First-principles data

orthorhombic Pb2GeCdTe4 (No. 65) by DFT (r2SCAN) => formation energy -0.30 eV/atom
rhombohedral CsNa2Bi (No. 160) by r2SCAN+D3(BJ) (remark: doubtful: it includes the strain energy of another functional's geometry) => formation energy -0.47 eV/atom